Simulation summary

Formula  System  Theory  Remark  Stable charge across the gap of Al0.25Ga0.75N [e]
Al on Si's site near the interface of SiO2 on the polar faces of Al0.25Ga0.75N  3.7 Å into the amorphous SiO2 from interface 1, the metal face, (0001), of Al0.25Ga0.75N against SiO2, at a site bonded to 4 O  HSE06 hybrid DFT  one site in one model; shallow levels aren't counted  -1